Simulation summary

According to r²SCAN, Cu in Fm3̄m, No. 225 (uniaxial strain ε = -1% along [110]) has an electron-phonon coupling constant λ of 0.126 and an electrons' mean free path at 300 K of 40.73 nm. When unstrained Cu (Fm-3m) is measured, the electron–phonon coupling constant is 0.08 (femtosecond pump-probe reflectivity).
At the HSE06 level, Cs₂Li₄PSb in Pmm2, No. 25 shows a formation energy of -0.62 eV per atom.
According to HSE06, Mg2SSe in P-4m2 (-1.2% uniaxial strain along [001]) has a calculated band gap of 3.88 eV.
At the r²SCAN level, Cu3Au-type Pt₃Mg shows a density of 16.70 g/cm³, a mean distance to the nearest neighbour of 2.778 Å, a lattice constant a of 3.928 Å and a mean distance from Mg to its 12 nearest neighbours of 2.778 Å. Experimentally, it has a = 3.906 Å (Cu3Au type).